{"formula": "Fe3GaN", "sg": "R-3m, No. 166", "xc": "r2SCAN", "electrons per atom (filled shells, Fe 3d)": 6.7, "band centre from the Fermi level (filled shells, Fe 3d) [eV]": -2.95, "electrons per atom (filled shells, Ga 4s)": 1.3, "band centre from the Fermi level (filled shells, Ga 4s) [eV]": -7.92, "electrons per atom (filled shells, Ga 4p)": 2.6, "band centre from the Fermi level (filled shells, Ga 4p) [eV]": -3.93}
{"formula": "TiCo6Ga5", "sg": "Cmmm, No. 65", "xc": "r2SCAN", "mean Bader basin volume (Ti) [Å³]": 9.0, "mean Bader basin volume (Co) [Å³]": 12.4, "mean Bader basin volume (Ga) [Å³]": 11.8}
{"formula": "FeCo2", "sg": "I4/mmm", "xc": "r2SCAN", "net moment [μB/atom]": 2.10}
{"formula": "Ti2CuZn", "sg": "P4/mmm, No. 123", "xc": "r2SCAN", "resistivity times mean free path along worst axis [×10⁻¹⁶ Ω m²]": 30.4}
{"formula": "TiAu4Al", "sg": "C2/m, No. 12", "xc": "r2SCAN", "field gradient Vzz (Ti) [×10²¹ V/m²]": 2.29, "field gradient's asymmetry (Ti)": 0.68, "quadrupole coupling size (Ti) [MHz]": 13.7, "highest NQR line (Ti) [MHz]": 2.78, "field gradient Vzz (Al) [×10²¹ V/m²]": -0.96, "field gradient's asymmetry (Al)": 0.69}
{"formula": "Pd3PtAl3Ge", "sg": "R3", "xc": "r2SCAN", "field gradient Vzz (Pd) [×10²¹ V/m²]": 1.07, "field gradient's asymmetry (Pd)": 0.25, "quadrupole coupling size (Pd) [MHz]": 17.0, "highest NQR line (Pd) [MHz]": 5.05, "field gradient Vzz (Al) [×10²¹ V/m²]": -1.55, "field gradient's asymmetry (Al)": 0.45}
{"formula": "CrIrPd2", "sg": "P4/mmm, No. 123", "xc": "r2SCAN", "sizes of spin moments (with spin-orbit coupling, Cr) [μB]": 3.18}
{"formula": "Pt15Zn4Sb", "sg": "P4/mmm, No. 123", "xc": "r2SCAN", "plasma frequency [eV]": 3.84, "rms Fermi velocity [×10⁵ m/s]": 3.31, "resistivity times mean free path [×10⁻¹⁶ Ω m²]": 12.3, "lowest plasma frequency [eV]": 2.55, "highest plasma frequency [eV]": 4.35, "resistivity times mean free path along best axis [×10⁻¹⁶ Ω m²]": 9.80}
{"formula": "ScIn(PO4)2", "sg": "I-4m2", "xc": "r2SCAN", "energy above hull [meV/atom]": 17, "cohesive energy [eV/atom]": 5.68, "density [g/cm³]": 4.50}
{"formula": "MgMn5Pd6", "sg": "Cmmm", "xc": "r2SCAN", "net moment [μB/atom]": 0.00}
{"formula": "CsScTe2", "sg": "R-3m, No. 166", "xc": "HSE06", "calculated band gap [eV]": 1.53}
{"formula": "CaYNi2As2", "sg": "P-3m1", "xc": "r2SCAN", "interband ε2 (3 eV)": 4.9, "interband ε2 (5 eV)": 7.4}
{"formula": "HgMn4Br8", "sg": "R-3m, No. 166", "xc": "r2SCAN+U+rVV10", "electron mass (in the ab plane) [m_e]": 1.1}
{"formula": "C10H22N4S2", "sg": "P21/c", "xc": "r2SCAN + spin-orbit coupling", "valence spin splitting [meV]": 0.00, "valence spin splitting coefficient α [eV Å]": 0.00, "conduction spin splitting [meV]": 0.00, "conduction spin splitting coefficient α [eV Å]": 0.00}
{"formula": "ruthenium diselenide", "sg": "Pnnm, No. 58", "xc": "r2SCAN", "electron density of states mass [m_e]": 1.0, "effective density of conduction states at 300 K [per cm³]": 2.7e+19, "distance to the next conduction band [eV]": 0.47, "hole mass [m_e]": 0.79, "hole density of states mass [m_e]": 1.8, "effective density of valence states at 300 K [per cm³]": 5.8e+19}
{"formula": "SrCaAl2Si2", "sg": "P-3m1, No. 164", "xc": "r2SCAN", "nearest neighbours (Al–Si) [Å]": 2.43, "nearest neighbours (Ca–Si) [Å]": 3.27, "nearest neighbours (Sr–Al) [Å]": 3.41}
{"formula": "Pd8Cu3", "sg": "C2/m", "xc": "r2SCAN", "bulk modulus [GPa]": 178}
{"formula": "C5H6N2NiO6", "sg": "P-1, No. 2", "xc": "r2SCAN+U+rVV10", "energy of formation [eV/atom]": -0.76}
{"formula": "Co2HfSi", "sg": "Cmcm, No. 63", "xc": "r2SCAN", "elastic constant (C11) [GPa]": 263, "elastic constant (C12) [GPa]": 155, "elastic constant (C13) [GPa]": 97.7, "elastic constant (C22) [GPa]": 288, "elastic constant (C23) [GPa]": 71.4, "elastic constant (C33) [GPa]": 376}
{"formula": "CaPd4Al6", "sg": "P-6m2, No. 187", "xc": "r2SCAN", "energy of formation [eV/atom]": -0.75}
{"formula": "Ca2Pd5P2", "sg": "P4/mmm", "xc": "r2SCAN", "absorption of a small sphere in water (400 to 700 nm) [μm²/μm³]": 20, "absorption of a small sphere in water (700 to 1350 nm) [μm²/μm³]": 3.9}
{"formula": "Rh2ZnAl", "sg": "P4/mmm, No. 123", "xc": "r2SCAN", "field gradient Vzz (Rh) [×10²¹ V/m²]": 0.39, "field gradient's asymmetry (Rh)": 0.00, "field gradient Vzz (Zn) [×10²¹ V/m²]": 0.22, "field gradient's asymmetry (Zn)": 0.00, "quadrupole coupling size (Zn) [MHz]": 0.635, "highest NQR line (Zn) [MHz]": 0.191}
{"formula": "Zn2Sb", "sg": "C2/m, No. 12", "xc": "r2SCAN", "field gradient Vzz (Sb) [×10²¹ V/m²]": 16.7, "field gradient's asymmetry (Sb)": 0.79, "quadrupole coupling size (Sb) [MHz]": 220, "highest NQR line (Sb) [MHz]": 60.1}
{"formula": "CsTlGeTe3", "sg": "P-1, No. 2", "xc": "r2SCAN+rVV10", "band centre from the valence band top (filled shells, Ge 4s) [eV]": -9.04, "electrons per atom (filled shells, Ge 4p)": 2.5, "electrons per atom (filled shells, Te 5s)": 1.8, "band centre from the valence band top (filled shells, Te 5s) [eV]": -10.27, "electrons per atom (filled shells, Te 5p)": 4.4, "band centre from the valence band top (filled shells, Te 5p) [eV]": -1.63}